TaPbO₃ (space group Pm3̄m) / SevenNet-0 (machine-learned potential) / ΔHf: -2.07 eV per atom
InPt₂Cr (space group P4/mmm) / PET-OMat-S (machine-learned potential) / ΔHf: -0.29 eV per atom
Zr₄Sr₄O₁₁ (space group Amm2) / r²SCAN / ΔHf: -3.45 eV per atom
Cd₂Cu₂Pd (space group R3̄m) / r²SCAN / ΔHf: -0.08 eV per atom
HgTlBr₃ (space group Pm3̄m) / r²SCAN / ΔHf: -0.75 eV per atom
Sc₄Pb₃O₉ (space group R3) / PBEsol / ΔHf: -2.62 eV per atom
Mn2Fe2PtNi3 (space group C2/m) / SOGGA (remark: doubtful: it includes the strain energy of another functional's geometry) / ΔHf: -0.08 eV per atom
VCa₆SO₇ (space group F4̄3m) / MS-PBEl (remark: doubtful: it includes the strain energy of another functional's geometry) / ΔHf: -2.54 eV per atom
Cu₂BaO₂ (space group I4₁/amd) / PBEsol / ΔHf: -1.36 eV per atom
InGa₅AsBi₅ (space group P3m1) / r²SCAN / ΔHf: -0.08 eV per atom
In7PAs4Sb2 (space group R3m) / LDA (remark: doubtful: it includes the strain energy of another functional's geometry) / ΔHf: -0.16 eV per atom
Ag2InGaGeO6 (space group C2) / r²SCAN / ΔHf: -1.42 eV per atom
FeLiSe₂ (space group I4₁/amd) / SevenNet-0 (machine-learned potential) / ΔHf: -0.54 eV per atom
ZnPbF6 (space group P-3) / PBEsol / ΔHf: -1.95 eV per atom
Ca₃SO₆ (space group R3̄) / HSE06 / ΔHf: -2.30 eV per atom
Au2CuPd7Sn2 (space group Cm) / SCAN+rVV10 (remark: doubtful: it includes the strain energy of another functional's geometry) / ΔHf: -0.32 eV per atom